Calculated properties

* amorphous Al₂O₃, Mo_Al defect, mean of the individual site values: HSE (remark: this method missed its lab check; a learned potential made the glass) vertical level above valence band (charge +1 to 0) 4.89 eV, vertical level below conduction band (charge +1 to 0) 0.57 eV, vertical level above valence band (charge 0 to +1) 1.80 eV, vertical level below conduction band (charge 0 to +1) 3.67 eV, vertical level above valence band (charge -1 to 0) 2.99 eV, vertical level below conduction band (charge -1 to 0) 2.47 eV
* amorphous Si2N2O, C on O's site, mean over sites: HSE (remark: this method missed its lab check in oxides; a learned potential made the glass) vertical level above valence band (charge +2 to +1) 2.50 eV, vertical level below conduction band (charge +2 to +1) 2.17 eV, vertical level above valence band (charge +1 to 0) 2.86 eV, vertical level below conduction band (charge +1 to 0) 1.82 eV, vertical level above valence band (charge 0 to -1) 3.89 eV, vertical level below conduction band (charge 0 to -1) 0.81 eV
* amorphous InGaZnO₄, Cᵢ defect, mean of the individual site values: HSE (remark: this method missed its lab check; a learned potential made the glass; only 1 of 6 sites gave a value) vertical level above valence band (charge +1 to +2) 0.45 eV, vertical level below conduction band (charge +1 to +2) 2.25 eV
* amorphous HfSiO4, C on O's site, mean over sites: HSE (remark: this method missed its lab check; a learned potential made the glass) vertical level above valence band (charge 0 to +1) 1.37 eV, vertical level below conduction band (charge 0 to +1) 4.57 eV, vertical level above valence band (charge -1 to 0) 1.32 eV, vertical level below conduction band (charge -1 to 0) 4.62 eV, vertical level above valence band (charge -1 to -2) 5.03 eV, vertical level below conduction band (charge -1 to -2) 0.90 eV
* amorphous La₂Si₂O₇, Zr_La defect, mean of the individual site values: HSE (remark: this method missed its lab check; a learned potential made the glass) vertical level above valence band (charge 0 to +1) 3.38 eV, vertical level below conduction band (charge 0 to +1) 2.48 eV, vertical level above valence band (charge -1 to 0) 2.58 eV, vertical level below conduction band (charge -1 to 0) 3.26 eV
* amorphous Zr₂Al₂O₇, Cᵢ defect, mean of the individual site values: HSE (remark: this method missed its lab check; a learned potential made the glass) vertical level above valence band (charge -2 to -1) 2.09 eV, vertical level below conduction band (charge -2 to -1) 3.18 eV, vertical level above valence band (charge -3 to -2) 2.19 eV, vertical level below conduction band (charge -3 to -2) 3.08 eV, vertical level above valence band (charge -3 to -4) 4.61 eV, vertical level below conduction band (charge -3 to -4) 0.63 eV
* amorphous SiO₂, S_Si defect, mean of the individual site values: HSE (remark: this method missed its lab check; a learned potential made the glass; HSE06 spreads holes too much in silica; only 1 of 6 sites gave a value) vertical level above valence band (charge +2 to +1) 6.07 eV, vertical level below conduction band (charge +2 to +1) 1.41 eV, vertical level above valence band (charge 0 to -1) 8.20 eV, vertical level below conduction band (charge 0 to -1) -0.69 eV
* amorphous GeO₂, Rh_Ge defect, mean of the individual site values: HSE (remark: this method missed its lab check; a learned potential made the glass) vertical level above valence band (charge -1 to 0) 2.15 eV, vertical level below conduction band (charge -1 to 0) 3.08 eV, vertical level above valence band (charge -2 to -1) 3.64 eV, vertical level below conduction band (charge -2 to -1) 1.58 eV